Calculated properties

* Ru(0001) with 1.0 I/nm² on the terrace, etch step *Ru + *I → RuI(g) (the Ru is an adatom, and takes I from the terrace), 1.01 nm² cell: r2SCAN+rVV10 (remark: not checked against measurements; the open-shell product is less sure; the products lie above the transition state; the saddle covers only part of the step) max_(i<j) (Ej − Ei) along the reaction path, including desorption 6.03 eV
* alpha-quartz SiO2, Al_Si-Sn_Si pair, charge 0, spin 1/2, about C1 symmetry, nucleus: Sn with 4 O at 1.89 to 1.98 Å, part of the defect, 1.98 Å from the atom with the most spin: HSE06 (remark: HSE06, which gave the structure, may spread the hole too far; the isotropic part lacks core polarization) smallest-magnitude principal value of the ¹¹⁹Sn hyperfine tensor 300 MHz, ¹¹⁹Sn hyperfine A-tensor eigenvalue with the second-largest absolute value 302 MHz, largest-magnitude principal value of the ¹¹⁹Sn hyperfine tensor 328 MHz
* the product complex of the gas-phase protolysis MoH(O)2Br + H2 → MoH2(O)2 + HBr, singlet: ωB97X-D3(BJ) distance between the H and Br atoms that become bonded in the reaction 1.43 angstrom, Mayer bond order of the H–Br bond formed in the reaction 0.95
* amorphous ternary oxide containing indium and gallium in a mole ratio of 1 to 1, In atom (bonded to 5 O; 3.62 Å from the defect) at interstitial H (charge +1; as a hydroxyl; nearest metals Ga at 2.4 Å, Ga at 2.5 Å, Ga at 2.5 Å, Ga at 2.6 Å and In at 3.2 Å): r2SCAN (remark: such values missed their lab check, which had only other elements; a learned potential made the glass) ¹¹⁵In quadrupolar coupling constant C_Q 179 MHz, quadrupole asymmetry parameter η 0.19
* interstitial carbon near the 4H-SiC(0001)/Al2O3 interface, 3.1 Å into the amorphous Al2O3 from interface 1, the Si face, (0001), of 4H-SiC against Al2O3, bonded to 1 Al + 2 O at charge +2, bonded to 4 Al at charge -4, Fermi level at the VBM of 4H-SiC, against graphite: HISS (remark: one site in one model; includes a wider rearrangement of the stack; the defect moves or rebonds away from this site; not converged with the cell's size; its depth differs with its charge; not checked against measurements) formation energy (q = -4) 12.73 eV
* amorphous Ga-Zn oxide (Ga:Zn = 1:1), Zn atom (bonded to 4 O; 2.87 Å from the defect) at an O vacancy holding one H (charge -1; as H on metal; the missing O was bonded to 2 Ga and 1 Zn; nearest metals Ga at 1.9 Å, Zn at 2.1 Å, Ga at 2.6 Å, Zn at 3.0 Å and Zn at 3.1 Å): LAK on r2SCAN geometries (remark: such values missed their lab check; a learned potential made the glass; metals trap two of the electrons) ⁶⁷Zn quadrupole coupling constant (C_Q) -17.9 MHz
* 4H-SiC (P63mc), P on Si's site next to a vacancy of Si, on the hexagonal site of Si and the quasi-cubic site of Si, net spin 3 μB at charge 0 and 2 μB at charge -1, in a metastable form at charge -1: HSE06 (remark: the spin is unsure; such energies were too low in their lab check) vertical optical emission energy, conduction band to defect, charge 0 before capture 1.05 eV, vertical defect-to-conduction-band transition energy, initial charge -1 1.61 eV, vertical transition energy for radiative hole capture, initial charge state -1 1.53 eV, vertical photoionisation energy for hole release from charge state 0 2.09 eV
* reaction 3 WOF4(g) + 1/2 chd(g) → W(s) + 2 WF6(g) + 3 CO(g) + 2 H2(g), chd: 1,3-cyclohexadiene: RPBE//rev-vdW-DF2 (remark: this method missed its lab check, putting depositions too far uphill) ZPE-uncorrected reaction energy (electronic energies only) 5.79 eV, Gibbs reaction energy at 200 °C, all gases at 1 bar each 3.08 eV, Gibbs reaction energy at 300 °C, all gases at 1 bar each 2.62 eV, Gibbs reaction energy at 400 °C, all gases at 1 bar each 2.16 eV
* an extra S atom in amorphous MoN, in one cell, at the highest saddle of the easiest endless path, with nearby atoms N 1.64, Mo 2.30, Mo 2.42, Mo 2.44, Mo 2.71, Mo 2.72 Å away, without zero-point energy: RPBE on rescaled r2SCAN geometries (remark: not checked against measurements; a most stable site has a host atom moved to another place, and a lower one may have been missed; an unconverged hop may be higher; for H in metallic glasses such barriers are mostly above the measured ones; a learned potential made the glass) activation energy for diffusion Qd 3.43 eV
* amorphous In-Ga oxide (In:Ga = 1:5), O atom (bonded to 1 In and 2 Ga; 3.68 Å from the defect) at an O vacancy (charge 0; the missing O was bonded to 3 Ga; nearest metals Ga at 1.9 Å, Ga at 2.2 Å, Ga at 2.4 Å, Ga at 2.6 Å and Ga at 3.9 Å): LAK on r2SCAN geometries (remark: such values missed their lab check; a learned potential made the glass) NQCC C_Q for ¹⁷O -3.74 MHz
* GaN, In_Ga-Mn_Ga pair, charge -1, spin 5/2, about Cs symmetry, nucleus: Ga with 4 N at 1.91 to 1.96 Å, 3.23 Å from the atom with the most spin, mean of 2 alike: HSE06 (remark: the isotropic part lacks core polarization) smallest-magnitude principal value of the ⁶⁹Ga hyperfine tensor 7.91 MHz, gallium-69 hyperfine parameter along the principal axis of second-strongest coupling 8.62 MHz, ⁶⁹Ga A-tensor eigenvalue of largest magnitude 10.1 MHz
* dimerized (100) surface of Si0.5Ge0.5 with (2×1) periodicity and one chlorine atom adsorbed on each dimer atom, Hf atom (in C8H24HfN4; bonded to 4 N, and to Cl of the surface) of reacted Hf(NMe2)4 (turned into C8H24ClHfN4 (with Cl from the slab, on Si)), coverage 0.82 per nm²: PBEsol ΔSCF on r2SCAN+rVV10 geometries (remark: not checked against measurements; one random arrangement of the alloy; other products may be lower; less sure for a transition metal in a compound) Hf 4f7/2 core-level shift referenced to Hf bound to 4 N in gaseous TDMAH 0.44 eV
* zircon (ZrSiO4), In_i, in the lowest form on its migration path: r2SCAN (remark: not checked against measurements) algebraically smallest eigenvalue of Pij, the elastic dipole tensor, in the +1 charge state with EF at the valence-band edge (positive if the crystal expands) 14.1 eV, intermediate principal value of the force dipole tensor (elastic dipole, positive for dilation of the crystal) in the +1 charge state, EF at the valence band top 23.0 eV, P_max(q = +1, EF = E_VBM), largest eigenvalue of the elastic dipole tensor (positive = expansion) 36.9 eV
* a shorted capacitor of polar (Pca21) ZrO2 (111) between Ru(0001) electrodes, 6 cation planes thick, hcp Ru strained to fit the film, abrupt single-domain model, polarization counted from cubic fluorite, with 1/2 O added for each outermost cation at its top interface, at the top electrode: r2SCAN+rVV10 (remark: this method missed its lab check; includes any change in the interface's bonding) n-type Schottky barrier for P away from the electrode relative to P toward it -0.10 eV, effective screening length -0.013 angstrom
* the first transition state in the aqueous cleavage of the In-N bond of InCl2(H2O)-NHIn(OH)2(H2O) (a cluster model of InN) by H3PO4, 3 further explicit waters, etchant at 1 mol/L, a path on which the metal first binds the new group; at this point: In-O forms: ωB97M-V/SMD//B3LYP-D4 Wiberg bond index (WBI) for the In-N bond to the departing group 0.50, net atomic charge of the indium centre from intrinsic atomic orbitals 1.29 e, intrinsic atomic orbital (IAO) charge of the departing nitrogen -0.99 e, WBI(In–O, forming) 0.06
* surface reaction cyclo[C(O)CCH2CH2CHCCH2CH2](ads) → cyclo[C(O)CCHCH2CHCCH2CH2](ads) + H(ads) on Pt(111): r2SCAN+rVV10//rev-vdW-DF2 (remark: the same calculation in rev-vdW-DF2 missed its lab check) ETS − EIS, with the adsorbed reactant as initial state 0.42 eV
* InGaZnO4 (amorphous, quench rate = 3 K/ps), O atom (bonded to 1 In, 1 Ga and 2 Zn; to 2 In, 1 Ga and 1 Zn without the defect; 2.62 Å from the defect) at an O vacancy holding two H (charge 0; as two H on metals; the missing O was bonded to 2 In and 2 Zn; nearest metals In at 2.0 Å, Zn at 2.0 Å, Zn at 2.2 Å, In at 2.7 Å and Ga at 3.3 Å): HSE06 on r2SCAN geometries (remark: such values missed their lab check; a learned potential made the glass) NQCC C_Q for ¹⁷O 3.93 MHz
* amorphous ternary oxide containing indium and zinc in a mole ratio of 5 to 1, O atom (bonded to 3 In; 2.72 Å from the defect) at an O vacancy (charge 0; the missing O was bonded to 3 In and 1 Zn; nearest metals In at 2.1 Å, Zn at 2.1 Å, In at 2.1 Å, In at 2.4 Å and In at 3.8 Å): r2SCAN (remark: not checked against measurements; a learned potential made the glass; it may ionize in a larger cell; with the core hole its sign may differ) O 1s binding energy shift without final-state effects, relative to the O average in the defect-free film 0.02 eV, initial-state O 1s core-level binding energy shift relative to the same atom in the defect-free structure 0.38 eV
* germanium monovacancy near the interface of HfO2 with the (001) face of germanium, 7.5 Å into the Ge from interface 1, the upper (001) face of Ge against HfO2, at a site bonded to 4 Ge: HSE06 (remark: one site in one model) M_tot (spin) for charge state 0 0.00 Bohr magnetons, shortest distance between Ge atoms on opposite sides of the vacancy, charge state 0 3.13 angstrom
* β-Ga2O3 (C2/m), Ca on Ga's site next to a vacancy of O, charge +2, spin 1/2, on the Ga site with 4 O at a mean 1.84 Å and the O site with 3 Ga at a mean 1.91 Å, about C1 symmetry, nucleus: Ga with 4 O at 1.82 to 1.85 Å, 3.33 Å from the atom with the most spin: DD-PBE0 on HSE06 geometries CQ(⁶⁹Ga) 17.1 MHz, site spin magnetisation (Voronoi-cell integration) -0.002 electrons
* the transition state of the gas-phase oxidative addition Rh(Me-amd)(CO)2 + Cl2 → Rh(Me-amd)Cl2(CO)2, singlet path; Me-amd: N,N'-dimethylacetamidinate: ωB97X-D3(BJ) (remark: spin-contaminated) absolute value of the imaginary frequency 79 cm⁻¹, sum of Hirshfeld charges on the atoms of the first reactant 0.45 e, absolute net spin density on the first-reactant fragment 0.84
* rutile SnO2 (P4_2/mnm, tetragonal), Sb_Sn-Zn_Sn pair, in its lowest form at each charge: HSEsol (remark: not checked against measurements) (0/-) charge transition level above the VBM 0.86 eV, rate of change with pressure of ET − EV for the (0/-1) level -2 meV/GPa, pressure coefficient of the depth of the (0/-1) charge transition level below the conduction band edge 55 meV/GPa
* ordered Hf0.5Zr0.5O2 (Pc, monoclinic), Mg_Hf-Si_Hf pair, polar orthorhombic phase, Hf and Zr in alternate (001) planes, charge -1, spin 1/2, about C1 symmetry: r2SCAN on HSE06 geometries (remark: this charge is never the stable one) net spin magnetization summed over all Hf sites -0.02 electrons, net spin magnetization summed over all Mg sites 0.00 electrons, net spin magnetization summed over all O sites 1.03 electrons, net spin magnetization summed over all Si sites 0.00 electrons, net spin magnetization summed over all Zr sites -0.01 electrons
* gaseous NiPr2, name: diisopropylaminyl radical: r2SCAN-D4//ωB97X-D3(BJ) (remark: not checked against measurements) IE_ad (rearranged cation structure) 4.74 eV